Simulation summary

Formula & Symmetry & Functional & Volume [Å³/atom] \\
\hline
Sc₃ZnGa₂ & P4/mmm, tetragonal & GAM & 19.0 \\
Cu₂GaAlS₄ & I4̄, tetragonal & PET-OMAD-S+D3(BJ) (machine-learned potential) & 17.6 \\